First-principles data

| formula | symmetry | system | theory | remark | isotropic hyperfine parameter a for ¹⁷O [MHz] | A$_{dip}$(¹⁷O) (A∥ = A$_{iso}$ + 2A_dip) [MHz] |
|---|---|---|---|---|---|---|
| θ-alumina | C2/m | complex formed by substitutional silicon on the aluminum site and substitutional magnesium on the aluminum site, charge +1, spin 1/2, on the Al site with 4 O at a mean 1.77 Å and the Al site with 6 O at a mean 1.93 Å, about C1 symmetry, nucleus: O with 3 Al at 1.76 to 1.89 Å, 2.96 Å from the atom with the most spin | r2SCAN on HSE06 geometries | HSE06, which gave the structure, may spread the hole too far; in a test radical the isotropic part was over 25% off the all-electron value | -8.44 | -8.92 |
| monoclinic hafnium oxide | P2$_{1}$/c | complex formed by substitutional tin on the hafnium site and substitutional silicon on the hafnium site, charge -1, spin 1/2, about C1 symmetry, nucleus: O with 2 Hf at 2.01 to 2.11 Å and 1 Sn at 2.07 Å, 2.07 Å from the atom with the most spin | r2SCAN on HSE06 geometries | this charge is never the stable one; in a test radical the isotropic part was over 25% off the all-electron value | -54.0 | -9.74 |